{"formula": "Cr3Se4", "case": "2D sheet, uniaxial strain of +2% parallel to the shortest primitive vector", "xc": "HSE06 hybrid DFT", "remark": "doubtful: the cells may be in different spin or electronic states, so their differences needn't come from the stated change", "largest on-site spin moment [μ_B]": 3.637}
{"formula": "rhombohedral Sb2FeGaO6", "sg": "R3", "case": "biaxial ε∥ = -3%, (0001) plane", "xc": "WC", "largest on-site spin moment [μ_B]": 3.868}